At the r²SCAN+rVV10 level, a free-standing (011) slab of polar orthorhombic (Pca21) ZrO2 with 8 cation layers (1 adsorbed H2O per face in a 38 Å² cell, negative face given 1 H⁺ taken from the positive face, polar direction c) (remark: not checked against measurements) shows an average bond length of 2-fold coordinated O at the positive polar surface of 1.99 Å, an average Bader charge of O_2c on the P+ surface of -1.26 e, an average bond length of 3-fold coordinated O at the positive polar surface of 2.11 Å, an average Bader charge of O_3c on the P+ surface of -1.30 e, an average M–OH bond length for OH attached to 1 metal center at the P+ surface of 1.94 Å and a mean Bader charge of OH ligands bound to 1 cation on the face at the positive end of the polarization of -0.64 e.

At the r²SCAN+rVV10 level, an unsupported 8-cation-layer Hf0.5Zr0.5O2 (-111) slab cleaved from the monoclinic P21/c phase (alternate-plane Hf/Zr ordering, with in-plane lattice relaxation, areas of the bulk-truncated slab, bare surfaces) (remark: not checked against measurements) shows a mean d(M–O_2c) on the higher-E_vac face of 1.97 Å, a mean QTAIM charge of O coordinated by 2 cations at the surface with the higher vacuum level of -1.21 e, a mean d(M–O_3c) on the higher-E_vac face of 2.14 Å, a mean QTAIM charge of O coordinated by 3 cations at the surface with the higher vacuum level of -1.33 e, a mean d(M–O_4c) on the higher-E_vac face of 2.19 Å and a mean QTAIM charge of O coordinated by 4 cations at the surface with the higher vacuum level of -1.36 e.

According to r²SCAN+rVV10, an unsupported 3-cation-layer HfO2 (111) slab cleaved from the monoclinic P21/c phase (relaxed in-plane lattice parameters, as-cut surface areas, clean surfaces) (remark: not checked against measurements) has an average surface M–O_2c bond length of 1.98 Å, a ⟨q_Bader⟩ of surface O_2c of -1.26 e, an average surface M–O_3c bond length of 2.12 Å, a ⟨q_Bader⟩ of surface O_3c of -1.33 e, an average surface M–O_4c bond length of 2.19 Å and a ⟨q_Bader⟩ of surface O_4c of -1.34 e.